{"compound": "Cd4 S5 Se1 Zn2", "space_group": "P1", "method": "HSE", "shear modulus (VRH average) [GPa]": 22.35, "E_VRH [GPa]": 59.86, "mixing enthalpy with respect to C222 Zn6S5Se and C222 Cd6S5Se [meV per atom]": 7.674, "isotropic Poisson ratio (VRH)": 0.339, "longitudinal sound velocity v_l (polycrystalline) [km/s]": 4.411, "v_t (polycrystal) [km/s]": 2.175}
{"compound": "KMg2Zn2Bi3", "space_group": "R-3m", "method": "PET-OMat-S (machine-learned potential)", "shear modulus (VRH average) [GPa]": 12.34, "E_VRH [GPa]": 31.41, "elastic constant C11 [GPa]": 52.91, "elastic constant C12 [GPa]": 16.55, "elastic constant C13 [GPa]": 11.37, "elastic constant C33 [GPa]": 31.08}
{"compound": "Mg1 Ni5", "space_group": "Cmmm", "method": "EAM (force field)", "shear modulus (VRH average) [GPa]": 30.68, "E_VRH [GPa]": 84.83, "isotropic Poisson ratio (VRH)": 0.382, "longitudinal sound velocity v_l (polycrystalline) [km/s]": 4.920, "v_t (polycrystal) [km/s]": 2.147, "θ_D from elastic constants [K]": 305.4}
{"compound": "Au4 Nb1 Ta2 Zr3", "space_group": "Amm2", "method": "PET-MAD-S 1.6 (machine-learned potential)", "shear modulus (VRH average) [GPa]": 46.47, "E_VRH [GPa]": 124.8, "largest normal-mode wavenumber at the simulation cell's Brillouin-zone center [cm⁻¹]": 187.8, "mixing enthalpy with respect to I4/mmm Nb2TaAu2 and I4/mmm Zr2TaAu2 [meV per atom]": -5.290, "isotropic Poisson ratio (VRH)": 0.343, "longitudinal sound velocity v_l (polycrystalline) [km/s]": 3.823}
{"compound": "Zr2NiSi2", "space_group": "C2/m", "method": "PET-OMat-S (machine-learned potential)", "shear modulus (VRH average) [GPa]": 89.01, "E_VRH [GPa]": 223.7, "isotropic Poisson ratio (VRH)": 0.257, "longitudinal sound velocity v_l (polycrystalline) [km/s]": 6.663, "v_t (polycrystal) [km/s]": 3.813, "θ_D from elastic constants [K]": 499.2}
{"compound": "La3Y5O12", "space_group": "Pm", "method": "MACE-MPA-0 (machine-learned potential)", "shear modulus (VRH average) [GPa]": 45.63, "E_VRH [GPa]": 121.4, "largest normal-mode wavenumber at the simulation cell's Brillouin-zone center [cm⁻¹]": 557.2, "mixing enthalpy with respect to Pnma Y2O3 and Pnma La2O3 [meV per atom]": 18.61, "isotropic Poisson ratio (VRH)": 0.330, "longitudinal sound velocity v_l (polycrystalline) [km/s]": 5.418}
{"compound": "P2 Pb1 Se6 Sn2", "space_group": "P-3", "method": "GGA-PBEsol", "shear modulus (VRH average) [GPa]": 9.97, "E_VRH [GPa]": 27.52, "elastic constant C11 [GPa]": 51.57, "elastic constant C12 [GPa]": 34.80, "elastic constant C13 [GPa]": 27.73, "elastic constant C33 [GPa]": 60.00}
{"compound": "Nb6 Pt1 W1", "space_group": "I4/mmm", "method": "PET-OMAD-S (machine-learned potential)", "shear modulus (VRH average) [GPa]": 54.43, "E_VRH [GPa]": 148.5, "elastic constant C11 [GPa]": 261.9, "elastic constant C12 [GPa]": 142.7, "elastic constant C13 [GPa]": 141.9, "elastic constant C33 [GPa]": 263.2}
{"compound": "AgGa2AsSe2", "space_group": "F222", "method": "GGA-PBEsol", "shear modulus (VRH average) [GPa]": 23.65, "E_VRH [GPa]": 62.99, "isotropic Poisson ratio (VRH)": 0.332, "longitudinal sound velocity v_l (polycrystalline) [km/s]": 4.106, "v_t (polycrystal) [km/s]": 2.060, "θ_D from elastic constants [K]": 239.0}
{"compound": "Be2AsN3", "space_group": "Cmc21", "method": "r²SCAN", "shear modulus (VRH average) [GPa]": 162.8, "E_VRH [GPa]": 385.2, "isotropic Poisson ratio (VRH)": 0.183, "longitudinal sound velocity v_l (polycrystalline) [km/s]": 9.844, "v_t (polycrystal) [km/s]": 6.134, "θ_D from elastic constants [K]": 981.1}
{"compound": "Cu2NiPd4", "space_group": "C2/m", "method": "MACE-MPA-0 (machine-learned potential)", "shear modulus (VRH average) [GPa]": 51.20, "E_VRH [GPa]": 138.1, "largest normal-mode wavenumber at the simulation cell's Brillouin-zone center [cm⁻¹]": 204.1, "mixing enthalpy with respect to C2/m Cu2Pd5 and C2/m Cu2Ni5 [meV per atom]": 4.944, "isotropic Poisson ratio (VRH)": 0.349, "longitudinal sound velocity v_l (polycrystalline) [km/s]": 4.603}
{"compound": "Mo1 O8 W1 Zr1", "space_group": "Cc", "method": "PET-MAD-S 1.6 (machine-learned potential)", "shear modulus (VRH average) [GPa]": 43.11, "E_VRH [GPa]": 112.2, "largest normal-mode wavenumber at the simulation cell's Brillouin-zone center [cm⁻¹]": 989.0, "mixing enthalpy with respect to C2/c ZrMo2O8 and C2/c ZrW2O8 [meV per atom]": 2.870, "isotropic Poisson ratio (VRH)": 0.302, "longitudinal sound velocity v_l (polycrystalline) [km/s]": 5.110}
{"compound": "Al1 Na1 O6 Ta1 Ti1", "space_group": "R3", "method": "SevenNet-0 (machine-learned potential)", "shear modulus (VRH average) [GPa]": 58.52, "E_VRH [GPa]": 150.1, "largest normal-mode wavenumber at the simulation cell's Brillouin-zone center [cm⁻¹]": 726.3, "mixing enthalpy with respect to R-3 NaAl2TaO6 and R-3 NaTi2TaO6 [meV per atom]": 4.419, "isotropic Poisson ratio (VRH)": 0.282, "longitudinal sound velocity v_l (polycrystalline) [km/s]": 6.057}
{"compound": "Zr3VIn2C2", "space_group": "P3m1", "method": "MACE-MPA-0 (machine-learned potential)", "shear modulus (VRH average) [GPa]": 67.48, "E_VRH [GPa]": 172.6, "elastic constant C11 [GPa]": 224.0, "elastic constant C12 [GPa]": 88.81, "elastic constant C13 [GPa]": 79.55, "elastic constant C33 [GPa]": 225.4}
{"compound": "ordered Sn0.4Ge0.6S0.2Te0.8", "space_group": "Cm", "method": "PET-MAD-S 1.6 (machine-learned potential)", "shear modulus (VRH average) [GPa]": 14.99, "E_VRH [GPa]": 37.11, "isotropic Poisson ratio (VRH)": 0.237, "longitudinal sound velocity v_l (polycrystalline) [km/s]": 2.805, "v_t (polycrystal) [km/s]": 1.646, "θ_D from elastic constants [K]": 174.9}
{"compound": "Bi2 Hf2 Pd1 Ru1", "space_group": "I-42d", "method": "GGA-PBEsol", "shear modulus (VRH average) [GPa]": 50.10, "E_VRH [GPa]": 133.4, "elastic constant C11 [GPa]": 198.7, "elastic constant C12 [GPa]": 97.33, "elastic constant C13 [GPa]": 97.81, "elastic constant C33 [GPa]": 203.3}
{"compound": "ordered NiZr0.625Ti0.375", "space_group": "I4/mmm", "method": "EAM (force field)", "shear modulus (VRH average) [GPa]": 49.64, "E_VRH [GPa]": 132.5, "largest normal-mode wavenumber at the simulation cell's Brillouin-zone center [cm⁻¹]": 285.3, "isotropic Poisson ratio (VRH)": 0.334, "longitudinal sound velocity v_l (polycrystalline) [km/s]": 5.186, "v_t (polycrystal) [km/s]": 2.587}
{"compound": "Cd2 Mg1 Se1 Te2", "space_group": "P1", "method": "PET-OMat-S (machine-learned potential)", "shear modulus (VRH average) [GPa]": 13.60, "E_VRH [GPa]": 36.40, "largest normal-mode wavenumber at the simulation cell's Brillouin-zone center [cm⁻¹]": 262.3, "mixing enthalpy with respect to Cc MgCd2Te3 and Cc MgCd2Se3 [meV per atom]": 12.04, "isotropic Poisson ratio (VRH)": 0.338, "longitudinal sound velocity v_l (polycrystalline) [km/s]": 3.388}
{"compound": "Mg5Zr3Ta", "space_group": "Imm2", "method": "PET-OMAD-S (machine-learned potential)", "shear modulus (VRH average) [GPa]": 26.58, "E_VRH [GPa]": 68.80, "largest normal-mode wavenumber at the simulation cell's Brillouin-zone center [cm⁻¹]": 236.4, "mixing enthalpy with respect to I4/mmm Mg5Zr4 and I4/mmm Mg5Ta4 [meV per atom]": 6.792, "isotropic Poisson ratio (VRH)": 0.294, "longitudinal sound velocity v_l (polycrystalline) [km/s]": 4.301}
{"compound": "ordered AgInS0.5Se1.5", "space_group": "C2", "method": "HSE", "shear modulus (VRH average) [GPa]": 15.71, "E_VRH [GPa]": 42.62, "isotropic Poisson ratio (VRH)": 0.356, "longitudinal sound velocity v_l (polycrystalline) [km/s]": 3.601, "v_t (polycrystal) [km/s]": 1.702, "θ_D from elastic constants [K]": 189.3}
{"compound": "TaNbWMo", "space_group": "P4mm", "method": "MACE-MPA-0 (machine-learned potential)", "shear modulus (VRH average) [GPa]": 82.94, "E_VRH [GPa]": 226.2, "elastic constant C11 [GPa]": 469.5, "elastic constant C12 [GPa]": 175.9, "elastic constant C13 [GPa]": 179.4, "elastic constant C33 [GPa]": 475.3, "experiment": "TaNbWMo (Im-3m): Young's modulus 220 GPa (296 K, from compression stress-strain curve, compression test)"}
{"compound": "Ag1 O1 P1 S3 Zn1", "space_group": "P1", "method": "SevenNet-l3i5 (machine-learned potential)", "shear modulus (VRH average) [GPa]": 12.13, "E_VRH [GPa]": 31.95, "largest normal-mode wavenumber at the simulation cell's Brillouin-zone center [cm⁻¹]": 935.7, "mixing enthalpy with respect to I-4 AgZnPO4 and I-4 AgZnPS4 [meV per atom]": 12.36, "isotropic Poisson ratio (VRH)": 0.317, "longitudinal sound velocity v_l (polycrystalline) [km/s]": 3.602}
{"compound": "Pb4 Se5 Sn1", "space_group": "C2/m", "method": "PET-MAD-S 1.6 (machine-learned potential)", "shear modulus (VRH average) [GPa]": 22.70, "E_VRH [GPa]": 58.77, "isotropic Poisson ratio (VRH)": 0.294, "longitudinal sound velocity v_l (polycrystalline) [km/s]": 3.194, "v_t (polycrystal) [km/s]": 1.724, "θ_D from elastic constants [K]": 186.1}
{"compound": "Mo1 V3", "space_group": "Immm", "method": "MACE-MPA-0 (machine-learned potential)", "shear modulus (VRH average) [GPa]": 46.44, "E_VRH [GPa]": 129.9, "isotropic Poisson ratio (VRH)": 0.399, "longitudinal sound velocity v_l (polycrystalline) [km/s]": 6.115, "v_t (polycrystal) [km/s]": 2.512, "θ_D from elastic constants [K]": 350.9}